crystal; symmetry; method; result
RhAuO2; #194; PBEsol on HSE06 bands + SOC; "isotropically averaged electron mobility μe at 300 K 121.0 cm² V⁻¹ s⁻¹; electron mobility (⊥ c, 300 K) 105.2 cm² V⁻¹ s⁻¹; c-axis component of the electron mobility tensor at 300 K 152.7 cm² V⁻¹ s⁻¹"
AlPOS3; #1; B3PW91; calculated band gap 4.58 eV